First-principles data

Formula	Symmetry	Theory	Theoretical density [g/cc]	Mean distance to the closest neighbouring atom [Å]	Unit-cell parameter a [Å]	c-axis length [Å]	Average of the 8 shortest interatomic distances from the V site [Å]
VTaO4	R-3m	GGA-PBE	8.203	2.079	3.552	16.45	2.171